Computed values

Cl₆O₂Se₂ (P-1, #2) by r²SCAN+D4 -> ρ_calc 2.61 g/cm^3, signed distance to the hull of all other phases (positive above) 17 meV/atom
CrGe₂LiO₆ (C2/c, #15) by r2SCAN meta-GGA -> ρ_calc 4.73 g/cm^3, cohesive energy 5.04 eV/atom
Hg3Te2I2 (I213) by r²SCAN+D4 -> computed energy gap 1.99 eV [experiment: Hg3Te2I2 (monoclinic, C2/c): band gap = 2.1 eV]
rock-salt TlCl (Fm-3m) by HSEsol -> net spin moment 0.00 Bohr magnetons per atom